First-principles data

CC(O)CHC(CF₃)O adsorbed on the Ru(0001) surface / rev-vdW-DF2 (remark: this method missed its lab check) / formation energy (against CH4(g), H2O(g), HF(g) and H2(g)) 7.09 eV
Mo((CH3)3CN)Cl adsorbed on Mo(110) / r²SCAN+rVV10//rev-vdW-DF2 (remark: the same calculation in rev-vdW-DF2 missed its lab check) / formation energy (against Mo(s), CH4(g), NH3(g), HCl(g) and H2(g)) 0.11 eV
nitrogen substituting for oxygen in amorphous InGaZnO₄ with a low density of 5.53 g/cm³, O site, bond lengths before defect formation: 1.86 Å to Ga, 1.96 Å to Zn, 2.11 Å to In, εF at CBM, vs. ½N₂ and ½O₂ / r2SCAN (remark: a learned potential made the glass; not checked against measurements, and a related check on crystals missed; one site in one model) / formation energy (charge +1) 5.22 eV / formation energy (charge -1) 3.81 eV
interstitial O in non-crystalline In-Zn oxide of metal ratio In:Zn = 1:3, at a site where it rests at charge 0 as a peroxide ion, with O bonded to Zn at 2.06 Å, Zn at 2.06 Å, In at 2.40 Å, and O bonded to Zn at 1.96 Å, Zn at 2.16 Å, Zn at 2.24 Å, Fermi level at the conduction band minimum, against ½O2 / HISS (remark: a learned potential made the glass; not checked against measurements, and a related check on crystals missed; a single hole may be bound too weakly; one site in one model; a lower form of another sort isn't counted) / formation energy (charge -1) 0.58 eV
adsorbed Hf(N(CH₃)₂)(NH₃) on the mixed Hf–N-terminated (100) facet of HfN / RPBE//rev-vdW-DF2 (remark: the same calculation in rev-vdW-DF2 missed its lab check; the program warned about an electronic state) / formation energy (against Hf(s), CH4(g), NH3(g) and H2(g)) 2.48 eV
SiFN(CH3)2 adsorbed on Ni-terminated δ-Ni2Si(100) (axes b < a < c) / RPBE//rev-vdW-DF2 (remark: the same calculation in rev-vdW-DF2 missed its lab check) / formation energy (against CH4(g), NH3(g), SiH4(g), HF(g) and H2(g)) 0.13 eV
interstitial F in amorphous In-Zn oxide (In:Zn = 2:1), at a site where it rests at charge -1 as a fluoride ion, with F bonded to Zn at 2.04 Å, In at 2.21 Å, In at 2.54 Å, Fermi level at the conduction band minimum, against ½F2 / DD-PBE0 (remark: a learned potential made the glass; not checked against measurements; one site in one model) / formation energy (charge -1) -2.67 eV
one N atom replacing one O atom in amorphous In-Ga-Zn oxide (In:Ga:Zn atomic ratio 10:1:1), O site, pre-defect bonds to In of 2.09/2.15/2.18 Å, EF = EC, vs. ½N₂ and ½O₂ / HSE06 (remark: a learned potential made the glass; not checked against measurements, and a related check on crystals missed; a single hole may be bound too weakly; one site in one model) / formation energy (charge 0) 4.52 eV